SCAN run on monoclinic CdNiTe2 [Cm] finished: density of states within about 0.4 eV of the Fermi level = 0.780 states/eV per atom
MS2 run on hexagonal YMn2Al3 [P6/mmm] finished: density of states within about 0.4 eV of the Fermi level = 0.592 states/eV per atom, spin polarisation near the Fermi level = -22.85 %, largest spin moment on one atom = 2.942 μB